Calculated properties

Task: estimate the r2SCAN meta-GGA result for Mo₁₀Si₅P in I422.
Answer: density of states at the Fermi level 0.64 per eV per atom

Q: What does r2SCAN meta-GGA give for Ta₄Nb₃Sn in P4/mmm?
A: The density of states at the Fermi level is 0.97 per eV per atom.

Task: estimate the r2SCAN meta-GGA result for Sr₃ScRu₂O₉ in P3̄m1.
Answer: density of states at the Fermi level 0.15 per eV per atom

Task: estimate the r2SCAN meta-GGA result for V₃Cr₃Ga₂ in R32.
Answer: density of states at the Fermi level 0.45 per eV per atom

Task: estimate the r2SCAN meta-GGA result for Cs7O in P-6m2.
Answer: density of states at the Fermi level 0.78 per eV per atom

Task: estimate the r2SCAN meta-GGA result for ZnMn₃N₂ in P6₃/mmc.
Answer: density of states at the Fermi level 0.31 per eV per atom

Task: estimate the r2SCAN meta-GGA result for CaPd2Al in Pmmn.
Answer: density of states at the Fermi level 0.31 per eV per atom

Task: estimate the r2SCAN meta-GGA result for Y₄SnGeN₂ in P6̄m2.
Answer: density of states at the Fermi level 0.27 per eV per atom

Task: estimate the r2SCAN meta-GGA result for NbCo₄Al₅ in P4/mmm.
Answer: density of states at the Fermi level 0.32 per eV per atom

Q: What does r2SCAN meta-GGA give for Zr2CuAs3 in P-4m2?
A: The density of states at the Fermi level is 0.29 per eV per atom.

Task: estimate the r2SCAN meta-GGA result for LaY₂Pd₂AgIn₃ in Amm2.
Answer: density of states at the Fermi level 0.57 per eV per atom

Task: estimate the r2SCAN meta-GGA result for ScRuPtZn in Pmmm.
Answer: density of states at the Fermi level 0.39 per eV per atom

Q: What does r2SCAN meta-GGA give for Sc₃InN₂ in P6₃/mmc?
A: The density of states at the Fermi level is 0.34 per eV per atom.

Q: What does r2SCAN meta-GGA give for SrY₄In₅ in P4/mmm?
A: The density of states at the Fermi level is 0.56 per eV per atom.

Task: estimate the r2SCAN meta-GGA result for Ta₂ZnAl₃ in P6₃/mmc.
Answer: density of states at the Fermi level 0.30 per eV per atom

Q: What does r2SCAN meta-GGA give for SrNi5In in R-3m?
A: The density of states at the Fermi level is 0.57 per eV per atom.